amorphous InGaZnO4 (cooled at 270 K/ps), Zn atom (bonded to 4 O at 1.87 to 2.12 Å), defect-free, quenched sample 6 | r²SCAN (remark: such values missed their lab check; a learned potential made the glass; the sign means little, as η is near 1) | ⁶⁷Zn quadrupole coupling C_Q (eQV_zz/h): -31.5 MHz | electric field gradient asymmetry parameter: 0.90